Computed values

Calculations on a Cl atom (in Cl3MoO; bonded to Mo, and to Ir of the surface) of reacted MoOCl4 (split into Cl3MoO (on Ir and O) and Cl (on Ir)) on Ir(111), with a quarter layer of O in fcc hollows (2×2) (coverage 0.98 per nm²) with r²SCAN+rVV10 (remark: other products may be lower) yield a d(Cl–Mo) of 2.55 Å, an interatomic distance of the Cl-Ir bond (adsorbate to substrate) of 2.39 Å and a z − z(top heavy atom of the adsorbate-free surface) of 1.2 Å. Calculations on a Cl atom (in Cl3Mo; bonded to Mo, and to Si of the surface; one of 2 alike) of reacted MoCl5 (split into Cl3Mo (on Si) and 2 × Cl (on Si)) on clean Si(100)-p(2×2) with buckled dimers (θ = 0.85 nm⁻²) with r²SCAN+rVV10 (remark: other products may be lower) yield a d(Cl–Mo) of 2.51 Å, an interatomic distance of the Cl-Si bond (adsorbate to substrate) of 2.25 Å and a z − z(top heavy atom of the adsorbate-free surface) of 1.5 Å.